crystal & symmetry & system & method & remark & result \\
\hline
freestanding HfO$_2$ membrane with (010) faces and 6 cation layers, derived from the monoclinic P21/c polymorph & - & before adsorption & r2SCAN+rVV10 & not checked against measurements & specific surface energy (mean of both faces) 1.8 J m-2; ΔE vs. bulk monoclinic (P21/c) 492.2 meV per cation; magnitude of the vacuum potential step across the slab 0.00 eV \\
RuO$_4$* dissociation to RuO$_3$* + O* on CO/Ru(0001) with 7.9 CO species/nm² & - & lateral cell area: 1.02 nm² & harmonic transition-state theory on optB88-vdW//rev-vdW-DF2 & the same calculation in rev-vdW-DF2 missed its lab check on clean surfaces' barriers; a bond is so stretched that an adsorbate may be little more than its pieces; an adsorbed state may be short-lived; it may split as it lands; a ligand has nearly left the adsorbed molecule & log10 k$_{fwd}$ (s⁻¹) at 200 °C 13.0; log10 k$_{fwd}$ (s⁻¹) at 300 °C 13.1; log10 k$_{fwd}$ (s⁻¹) at 400 °C 13.1 \\
α-Al2O3 & R-3c & Hf on Al's site, charge 0, spin 1/2, about C3 symmetry, nucleus: Hf with 6 O at 2.02 to 2.17 Å, part of the defect and with the most spin & DD-PBE0 on HSE06 geometries & hardly checked against measurements for such a metal; the orbital term is left out, and may be large; the isotropic part lacks core polarization & ¹⁷⁷Hf Fermi contact hyperfine interaction 68.3 MHz; axial part (A∥ − A$_{iso}$)/2 of the ¹⁷⁷Hf hyperfine tensor 18.3 MHz \\
Mo in place of one Si atom 0.3 Å below the Si-terminated C49-TiSi2(021) surface & - & axes a < c < b & RPBE on rescaled rev-vdW-DF2 geometries & the same calculation in rev-vdW-DF2 missed its lab check on pure metals; the real surface would probably be partly covered by its own adatoms & substitution energy E$_{sub}$ (Mo on the Si site, elemental solid reference states) 1.73 eV; seg. energy (ref. like site at depth 5.1 Å, negative favors this site) -0.33 eV \\
AlH$_2$(acac) on Al$_3$Sc(111) terminated by both Al and Sc & - & acac: acetylacetonate & r2SCAN+rVV10//rev-vdW-DF2 & the same calculation in rev-vdW-DF2 missed its lab check on binding energies & adsorption Gibbs free energy ΔG$_{ads}$(T, p) at T = 200 °C and p = 10 Pa, harmonic approximation -0.40 eV; adsorption Gibbs free energy ΔG$_{ads}$(T, p) at T = 300 °C and p = 10 Pa, harmonic approximation -0.08 eV; adsorption Gibbs free energy ΔG$_{ads}$(T, p) at T = 400 °C and p = 10 Pa, harmonic approximation 0.23 eV \\
wurtzite AlN & P63mc & Zr on Al's site next to a vacancy of N, in its lowest form at each charge & HSE06 & not checked against measurements & formation energy relative to the unstrained crystal at -1.5% hydrostatic volume strain, defect charge 0 121 meV; formation energy relative to the unstrained crystal at +1.5% hydrostatic volume strain, defect charge 0 -125 meV; change in defect formation energy at -2% biaxial strain in the (001) plane for charge state 0 307 meV; change in defect formation energy at +2% biaxial strain in the (001) plane for charge state 0 -357 meV; change in defect formation energy at -1% strain under uniaxial stress along [100] for charge state 0, most favorable orientation 39 meV; change in defect formation energy at +1% strain under uniaxial stress along [100] for charge state 0, most favorable orientation -101 meV \\
the reaction MoCp2Cl2* + B* → MoCp2Cl* + BCl* on Mo(110) & - & - & optB88-vdW//rev-vdW-DF2 & this method puts whole depositions too far uphill & reaction energy at infinite separation of the adsorbed species -2.42 eV \\
gas-phase reaction e + SiH$_3$SiH → Si(SiH$_3$) + H⁺ + 2e & - & - & r2SCAN-D4//ωB97X-D3(BJ) & not checked against measurements & thermochemical threshold E$_{th}$(0 K) 16.68 eV \\